Computed values

DFT-HSE06 predicts that Ag5PO4Te (P4/nmm) has a calculated widest gap near the Fermi level of 1.406 eV and a calculated gap between filled and empty levels of 1.406 eV.

MACE-MPA-0 (machine-learned potential) predicts that TiIrZnGa (F-43m) (remark: without LO-TO splitting) has a top optical phonon of 225 cm-1.

DFT-PBEsol predicts that ordered MgS0.2Te0.8(100) surface (I-4m2) (4.5 Å film) (remark: doubtful: the cells may differ in a second way, such as a distortion that only some of them made, so their differences needn't come from the stated change) has a surface energy of 0.34 J/m2.

DFT-r2SCAN predicts that Mn2HfWO8(010) surface (Cmmm) (10.5 Å film) (remark: not the ground state) has a largest spin moment on one atom of 3.478 μB.

r2SCAN+SOC gives In_{Si} in Zr2MoSi2 (P4/mbm) (1 in 12) a density of states within about 0.4 eV of the Fermi level of 0.372 states/eV per atom.

PBEsol+D3 gives a freestanding sheet of ordered SnS0.5Se1.5 (Pmn2_1) (1 layer) (remark: doubtful) an ionization energy of 6.06 eV.

vdW-DF3-opt2 gives neutral Sb_{Mg} in CaMgSb2 (Pmmn) (32-atom cell) a calculated gap between filled and empty levels of 0.000 eV.

r2SCAN+D3(BJ)-ATM gives BaMoF6(11-20) surface (R-3m) (7.5 Å film) an electron affinity of 4.87 eV.